Computed values

[r2SCAN+rVV10] Cd1 Cl8 Li2 Pu1 (P2/m, monoclinic): hole mass (at 4° from [101]) = 0.91 m_e, hole mass (at 7° from [10−1]) = 11 m_e, hole mass (along b) = 11 m_e
[r2SCAN+rVV10] S4 Sb1 U1 (C2/m, monoclinic): hole mass (at 13° from c) = 0.48 m_e, hole mass (along b) = 1.0 m_e, hole mass (at 13° from the normal to the bc plane) = 2.3 m_e
[r²SCAN] C2 Li2 O4 (P21/c, monoclinic): hole mass (along b) = 1.7 m_e, hole mass (at 3° from a) = 8.3 m_e, hole mass (at 3° from the normal to the ab plane) = 34 m_e
[r²SCAN] As4 Mg1 (P21/c, monoclinic): hole mass (at 27° from [101]) = 0.79 m_e, hole mass (across that direction) = 0.30 m_e